## indium gallium oxide (amorphous, 1 In per 5 Ga), Ga atom (bonded to 4 O at 1.81 to 1.91 Å), defect-free quenched configuration #6
r2SCAN with semicore states results
remark: such values missed their lab check; a learned potential made the glass
⁷¹Ga quadrupolar coupling constant C_Q: 29.1 MHz

## amorphous Ga-Zn oxide (Ga:Zn = 2:1), Ga atom (bonded to 4 O at 1.83 to 1.85 Å), defect-free, quenched sample 8
r2SCAN with semicore states results
remark: such values missed their lab check; a learned potential made the glass
⁷¹Ga quadrupolar coupling constant C_Q: 11.5 MHz

## gallium zinc oxide (amorphous, 5 Ga per 1 Zn), Ga atom (bonded to 6 O; to 5 O without the defect; 2.61 Å from the defect) at interstitial H (charge -1; as a hydroxyl; nearest metals Zn at 2.2 Å, Ga at 2.6 Å, Ga at 2.7 Å, Ga at 2.8 Å and Ga at 2.9 Å)
HSE06 on r2SCAN geometries results
remark: such values missed their lab check; a learned potential made the glass; metals trap two of the electrons; includes a lasting rearrangement of the glass
⁷¹Ga quadrupolar coupling constant C_Q: -23.9 MHz

## Ga2O3 in the amorphous phase, Ga atom (neighbours O at 1.84, 1.86 and 1.87 Å; H at 1.52 Å; nearest metal Ga at 3.18 Å; 1.52 Å from the defect) at an O vacancy holding two H (charge 0; as two H on metals; the missing O was bonded to 3 Ga; nearest metals Ga at 1.9 Å, Ga at 2.2 Å, Ga at 2.6 Å, Ga at 2.7 Å and Ga at 2.9 Å)
HSE06 on r2SCAN geometries results
remark: such values missed their lab check; a learned potential made the glass
⁷¹Ga quadrupolar coupling constant C_Q: -22.7 MHz
η (EFG): 0.08